- Σ5(310) Mo grain boundary with S at interstitial sites 1 and 2: PET-MAD (a learned potential) grain boundary segregation energy per defect -2.13 eV, grain boundary excess energy -2.70 J/m2, excess volume 1.78 Å
- H migration in the +1 charge state along the O–Si⁴⁺–O path at a thick Si(001)/SiO<sub>2</sub> interface (model D, around site 16, Si–O–Si angles 131° and 139°): PET-MAD (a learned potential) E<sub>form</sub> vs. the atom in crystalline Si and a host of equal charge -0.367 eV, migration energy 1.01 eV